Calculated properties

tetragonal TaMn4Ni15 (P4/mmm) was studied in DFT (r2SCAN), where its volume per atom equals 11 Å³ per atom.

trigonal ordered Hf0.75Ti0.25Sb0.5As0.5 (P3m1) was studied in DFT (r2SCAN), where its hafnium 5d density of states at the Fermi energy per eV per hafnium atom equals 0.46, its titanium 3d density of states at the Fermi energy per eV per titanium atom equals 0.73, its antimony 5s density of states at the Fermi energy per eV per antimony atom equals 0.005, its antimony 5p density of states at the Fermi energy per eV per antimony atom equals 0.040, its arsenic 4s density of states at the Fermi energy per eV per arsenic atom equals 0.001 and its arsenic 4p density of states at the Fermi energy per eV per arsenic atom equals 0.025.

orthorhombic Y2RhAu (Amm2) was studied in DFT (r2SCAN), where its DOS at the Fermi level equals 0.61 per eV per atom.

ScTaRuRh (F-43m) was studied in DFT (r2SCAN), where its reflectance (λ = 450 nm) equals 44 %, its reflectance (λ = 550 nm) equals 43 %, its reflectance (λ = 633 nm) equals 48 % and its reflectance (λ = 650 nm) equals 49 %.

Within DFT (r2SCAN), orthorhombic WCr (Imma) is found to have an unscreened intraband plasma energy of 4.45 eV, a minimum unscreened ħω_p over polarizations of 3.97 eV, a lowest plasmon energy of 11.04 eV, a solar energy absorption of an opaque layer of 38 %, a visible light transmittance of a 10 nm film of 13 % and a spectral width of the hyperbolic regime of 0.00 eV.

MgMnB4 (Pbam) was studied in DFT (r2SCAN), where its average Bader volume of Mg equals 5.0 Å^3, its average Bader volume of Mn equals 9.2 Å^3 and its average Bader volume of B equals 9.5 Å^3.

tetragonal Y2MgNi4Sn3 (P-4m2) was studied in DFT (r2SCAN), where its total DOS at the Fermi energy calculated with SOC equals 0.63 per eV per atom.

monoclinic Y8CuAl2 (C2/m) was studied in DFT (r2SCAN), where its average Bader volume of Y equals 23.1 Å^3, its average Bader volume of Cu equals 36.3 Å^3 and its average Bader volume of Al equals 40.7 Å^3.

Within DFT (r2SCAN), La2Pd3PtAs4 (P-4m2) is found to have a perceptual lightness L* of 73, an a* value of -2, a b* value of 0.00 and a CIE 1976 a,b chroma of 2.

Within r2SCAN+rVV10, monoclinic Rb2Sc2ZrS6 (C2/m) is found to have a volume per atom of 26 Å³ per atom.

Within DFT (r2SCAN), tetragonal ordered ScCd0.2Zn0.8 (P4/mmm) is found to have a nearest-neighbour bond length d(Sc–Zn) of 2.88 angstrom and a nearest-neighbour bond length d(Sc–Cd) of 3.05 angstrom.

trigonal Cr2S3 (P-31c) was studied in r2SCAN shifted to the HSE06 gap, where its long-wavelength refractive index equals 3.29, its optical permittivity ε_opt equals 10.8, its RI at 589 nm equals 4.00, its long-wavelength birefringence equals 0.022, its optical anisotropy Δn (589 nm) equals 0.003 and its photon energy at which the direct absorption coefficient reaches 1 μm⁻¹ equals 1.38 eV.

AlTaS4 (P2/m) was studied in r2SCAN+rVV10, where its E_above_hull equals 47 meV per atom, its cohesive energy per atom equals 5.17 eV/atom, its mass density equals 4.56 g/cc and its formation energy E_f calculated with spin–orbit coupling (SOC) equals -1.100 eV/atom.

monoclinic CdTeBr6 (C2/m) was studied in r2SCAN+rVV10 shifted to the HSE06 gap, where its photon energy at which the direct absorption coefficient reaches 1 μm⁻¹ equals 2.87 eV, its computed absorption onset relative to the band gap equals 0.20 eV, its photon energy at which the direct absorption coefficient reaches 10 μm⁻¹ equals 2.91 eV, its linear absorption coefficient (direct transitions, 589 nm) equals 0.00 per μm and its ideal solar cell efficiency for a 0.5 μm thick absorber with direct absorption only equals 5.6 %.

Within DFT (r2SCAN), orthorhombic CaYAuSi3 (Fmmm) is found to have a main component Vzz of the EFG tensor at Ca of 0.69 ×10²¹ V/m², an EFG asymmetry parameter η at the Ca site of 0.28, a size of the Ca NMR quadrupolar coupling CQ of 0.685 MHz, a highest zero-field quadrupole resonance frequency of the Ca nuclei of 0.146 MHz, a main component Vzz of the EFG tensor at Y of -1.52 ×10²¹ V/m² and an EFG asymmetry parameter η at the Y site of 0.41.

SrLaCuGaO5 (Cc) was studied in r2SCAN+U, where its nearest-neighbour bond length d(Ga–O) equals 1.81 angstrom, its nearest-neighbour bond length d(Cu–O) equals 1.93 angstrom, its nearest-neighbour bond length d(La–O) equals 2.45 angstrom and its nearest-neighbour bond length d(Sr–O) equals 2.52 angstrom.

TiAl2Ge (I4/mmm) was studied in DFT (r2SCAN), where its titanium 3d density of states at the Fermi energy per eV per titanium atom equals 1.11, its aluminum 3p density of states at the Fermi energy per eV per aluminum atom equals 0.082, its germanium 4s density of states at the Fermi energy per eV per germanium atom equals 0.010 and its germanium 4p density of states at the Fermi energy per eV per germanium atom equals 0.33.

Within r2SCAN+rVV10 shifted to the HSE06 gap, orthorhombic AgInHfTe3 (Cmcm) is found to have a long-wavelength refractive index of 4.26, an optical permittivity ε_opt of 18.1, a RI at 589 nm of 4.42, a long-wavelength birefringence of 0.477, an optical anisotropy Δn (589 nm) of 0.764 and a photon energy at which the direct absorption coefficient reaches 1 μm⁻¹ of 0.57 eV.

monoclinic RbAgLaCl5 (C2/c) was studied in r2SCAN + spin-orbit coupling, where its r2SCAN+SOC band gap equals 3.88 eV.

tetragonal K2SeBr4 (I4/mmm) was studied in r2SCAN+rVV10 shifted to the HSE06 gap, where its refractive index at 589 nm (E ⊥ c) equals 2.33 and its refractive index nc at 589 nm equals 1.66.

K2PbCoO4 (I-4) was studied in r2SCAN+U, where its m(Co) equals 2.48 Bohr magnetons and its m(O) equals 0.05 Bohr magnetons.

Fe2ZrF8 (C2/m) was studied in r2SCAN+U, where its Pugh's ratio B/G equals 2.99, its longitudinal wave speed cL equals 4.65 km/s, its shear wave velocity equals 2.23 km/s, its Debye sound velocity vD equals 2.51 km/s, its Debye temperature (ΘD) equals 315 K and its theoretical minimum κL equals 0.90 W/(m K).

monoclinic Zn2MnSe3 (Cc) was studied in DFT (r2SCAN), where its elastic constant C46 equals -8.3 GPa.

Within DFT (r2SCAN), rhombohedral Ni3Zn2As (R-3m) is found to have a size of the Zn NMR quadrupolar coupling CQ of 12.9 MHz, a highest zero-field quadrupole resonance frequency of the Zn nuclei of 3.88 MHz, a main component Vzz of the EFG tensor at As of -12.0 ×10²¹ V/m², an EFG asymmetry parameter η at the As site of 0.00, a size of the As NMR quadrupolar coupling CQ of 90.4 MHz and a highest zero-field quadrupole resonance frequency of the As nuclei of 45.2 MHz.